First-principles data

Experimentally, Fe3Ga (Fm-3m) has an ordered moment of 2.18 μB (for Fe, 298 K, site D). When D03 Fe₃Ga is calculated with AM05, the spin moment of Fe is 2.41 μB. We ran DFT (r2SCAN) on spinel zinc gallate (remark: the highest polar mode's) and found that its TO phonon at Γ is 559 cm⁻¹.